Computed values

r2SCAN+D4 predicts that V$_{\mathrm{Si}}^{0}$ (next to 1 C) in CSi$_{3}$ (No. 156) (36-atom cell) has an average DOS within approximately ±0.4 eV of the Fermi level of 0.109 states/eV per atom.

r2SCAN gives a sheet of TaSn3Se8 an a of 6.662 angstrom, a unit cell dimension b of 7.635 angstrom and a thickness d from the bottommost to the topmost atom of 3.153 angstrom.

PBEsol predicts that the (001) surface of GeSi3 (P2/m) (20.3 Å film, hydrogen-capped) has an IP of 4.32 eV.

PBEsol predicts that GaAl3PSbAs2 (Pm) has an incompressibility of 68 GPa.

MACE-MPA-0+D3(BJ) (machine-learned potential) gives a sheet of Sb2Se2Te (R3m) (1 layer) a formation enthalpy of -0.18 eV/atom.

HSE06@PBE predicts that a (010)-oriented SnBaS$_{2}$ surface (No. 14) (12.0 Å film) has a calculated E$_{gap}$ of 2.41 eV. Experiment gives bulk SnBaS2 (monoclinic, P21/c) a band gap of 2.4 eV.

MACE-MPA-0+D3(BJ) (machine-learned potential) predicts that a nanosheet of Bi$_{2}$MnTe$_{4}$ (No. 166) (2 layers) has an energy of cleavage of 0.55 J/m².

PBE gives L10 NiPt (remark: doubtful: it includes the strain energy of another functional's geometry) a formation enthalpy of -0.05 eV/atom. Measurements on Pt0.5Ni0.5 (alloy, Fm-3m) find a formation enthalpy of -9.264 kJ/mol (298 K, solid solution, from solid Pt and Ni).

HSE06@PBE gives a (010)-oriented magnesium germanium arsenide surface (No. 33) (4.2 Å film) an IP of 5.80 eV.

PBE predicts that As substituting for Si (site 3 of 3) in CoNi4Si10 (I4/mmm) (5% As) has an average DOS within approximately ±0.4 eV of the Fermi level of 0.279 states/eV per atom.

BLYP predicts that NbSi$_{3}$C$_{4}$ (No. 156) has an average DOS within approximately ±0.4 eV of the Fermi level of 0.304 states/eV per atom.

PBEsol0 predicts that InAl3NAs3 (Pmm2) has a calculated E$_{gap}$ of 1.24 eV.